With DFT-HSE06, we obtain for the (100) surface of Sr(NO2)2·H2O in P21 (ending in 2 O (out of O2H) over 2 N (out of N2O), O (out of N2O), N, H (out of O2H) and 2 O, from the bulk band edges) an electron affinity of 4.04 eV.

With DFT-r2SCAN, we obtain for a dilute Al impurity in intermetallic ScMn6Sn6 in P6/mmm (remark: it replaces Sn; with a chemical potential of -0.03 eV for the replaced atom) a solution energy relative to the elemental solute of -0.26 eV.

With DFT-r2SCAN, we obtain for the (100) intermetallic La2Mg4PtAg surface in Amm2 (terminated by half a plane of Mg over Mg and LaPt and, on the other side, terminated by half a plane of Mg over LaAg) an average surface energy of the two slab faces of 0.99 J/m^2 and an average tensile surface stress (τ11 + τ22)/2 of 0.6 N/m.

Calculations on the (110) surface plane of magnesium beryllium oxide (MgBeO2) in Pna21 (terminated by BeO over BeO, from the bulk band edges) with DFT-r2SCAN yield an ionization energy of 7.77 eV.